First-principles data

- CuPtLaSi$_{2}$ in I$\bar{4}$m2: r²SCAN mean interband ε2 from 800 to 2500 nm 22
- SnIn$_{2}$Ir$_{3}$Y$_{3}$ in Amm2: r²SCAN mean interband ε2 from 800 to 2500 nm 36